Cu (copper) [Fm-3m], atomic F adsorbate on the (111)-oriented surface, unreconstructed (332) vicinal face with 11.7 Å terraces, close-packed B ledges (triangular microfacets) decorated with one fluorine atom per 7.6 Å, each attached to 2 Cu of the ledge's top edge / DFT (PBEsol) (remark: not checked against measurements) / energy relative to its best terrace site -0.32 eV